Calculated properties

## Mn3RhPd2 (C2/m), (11-2) surface
r2SCAN meta-GGA results
γ_surf: 1.74 J/m²

## AlB6O18ScSr6 (R-3), (3-2-12)-oriented surface
r2SCAN meta-GGA results
γ_surf: 1.07 J/m²

## SbTe4 (R-3m), (10-17)-oriented surface
r2SCAN+rVV10 results
γ_surf: 0.32 J/m²

## AlCrGe (Fdd2), (111)-oriented surface
r2SCAN meta-GGA results
γ_surf: 1.23 J/m²